{"compound": "W", "space_group": "Im-3m", "system": "free-standing 1.12 nm thick (110) film, 5 atomic layers, with 7 Cl atoms/nm² adsorbed in an ordered layer on the top face", "method": "PBEsol on rescaled r2SCAN geometries", "remark": "not checked against measurements; the adsorbed atoms are so close that they probably repel and overlap", "surface binding energy per adsorbed Cl atom with respect to ½ Cl2 (negative if favourable, not ZPE-corrected) [eV]": -2.66}